Computed values

orthorhombic CdSb (Pbca, #61); r2SCAN+rVV10 shifted to the HSE06 gap; theoretical optical absorption onset relative to Eg 0.35 eV; direct-transition absorption onset at α = 10 × 10⁴ cm⁻¹ 1.37 eV; direct-transition absorption coefficient α(589 nm) 46 per μm; ideal solar cell efficiency for a 0.5 μm thick absorber with direct absorption only 12.8 %
orthorhombic AgRbSe4Y2 (Cmcm, #63); r2SCAN+rVV10 shifted to the HSE06 gap; theoretical optical absorption onset relative to Eg 0.40 eV; direct-transition absorption onset at α = 10 × 10⁴ cm⁻¹ 3.50 eV; direct-transition absorption coefficient α(589 nm) 0.00 per μm; ideal solar cell efficiency for a 0.5 μm thick absorber with direct absorption only 11.3 %
monoclinic CeCs3Pu2Te6 (C2/m, #12); r2SCAN+rVV10 shifted to the HSE06 gap; theoretical optical absorption onset relative to Eg 0.72 eV; direct-transition absorption onset at α = 10 × 10⁴ cm⁻¹ 3.13 eV; direct-transition absorption coefficient α(589 nm) 0.13 per μm; ideal solar cell efficiency for a 0.5 μm thick absorber with direct absorption only 12.5 %
monoclinic AsNaRbS3 (C2/m, #12); r2SCAN+rVV10 shifted to the HSE06 gap; theoretical optical absorption onset relative to Eg 0.07 eV; direct-transition absorption onset at α = 10 × 10⁴ cm⁻¹ 2.86 eV; direct-transition absorption coefficient α(589 nm) 0.00 per μm; ideal solar cell efficiency for a 0.5 μm thick absorber with direct absorption only 10.7 %